Calculated properties

PBEsol predicts that Sr2RaTeO6 (R3, no. 146) has a volumetric mass density of 6.66 g cm⁻³.
r2SCAN gives Pt3NaP (P4/nmm, no. 129) a volumetric mass density of 12.51 g cm⁻³, an energy above the convex hull of competing phases of 34 meV per atom, an E_coh per atom of 4.85 eV per atom and a DOS at the Fermi level of 0.14 per eV per atom.
r²SCAN+rVV10 gives SnCsCl3 (Pnma, no. 62) a volumetric mass density of 3.57 g cm⁻³, an energy above the convex hull of competing phases of 23 meV per atom and an E_coh per atom of 3.34 eV per atom. Experimentally, SnCsCl3 (monoclinic, P21/c) has a density of 3.46 g/cm³ (single crystal, X-ray density).
r2SCAN gives W3TiMgN6 (P-31m, no. 162) a volumetric mass density of 10.36 g cm⁻³, an E_coh per atom of 6.40 eV per atom and a DOS at the Fermi level of 0.127 per eV per atom.
r2SCAN gives Pt3Y (P6_3/mmc, no. 194) a volumetric mass density of 16.19 g cm⁻³, an energy above the convex hull of competing phases of 22 meV per atom, an E_coh per atom of 6.33 eV per atom and a DOS at the Fermi level of 0.83 per eV per atom.
r2SCAN predicts that delafossite InCuO2 (R-3m, no. 166) has a volumetric mass density of 6.39 g cm⁻³, an energy above the convex hull of competing phases of 21 meV per atom and an E_coh per atom of 4.32 eV per atom.
r²SCAN+rVV10 gives InTlBr4Cl2 (C2/m, no. 12) a volumetric mass density of 4.90 g cm⁻³, an energy above the convex hull of competing phases of 8 meV per atom and an E_coh per atom of 2.63 eV per atom.
PBEsol predicts that TlCu5Se3 (P21/m) has a volumetric mass density of 7.72 g cm⁻³.
r²SCAN+rVV10 gives Ni4LaCa (F-43m, no. 216) a volumetric mass density of 7.45 g cm⁻³, an energy above the convex hull of competing phases of 2 meV per atom, an E_coh per atom of 4.55 eV per atom and a DOS at the Fermi level of 0.94 per eV per atom.
r2SCAN gives Ga4Te (P-3m1, no. 164) a volumetric mass density of 5.40 g cm⁻³, an energy above the convex hull of competing phases of 124 meV per atom, an E_coh per atom of 2.78 eV per atom and a DOS at the Fermi level of 0.26 per eV per atom.
r²SCAN+rVV10 gives LiAgF6 (P-31c) a volumetric mass density of 3.79 g cm⁻³ and an E_coh per atom of 2.71 eV per atom.
r2SCAN predicts that CaRb2H4 (I4/mmm, no. 139) has a volumetric mass density of 2.41 g cm⁻³, an energy above the convex hull of competing phases of 4 meV per atom and an E_coh per atom of 2.28 eV per atom.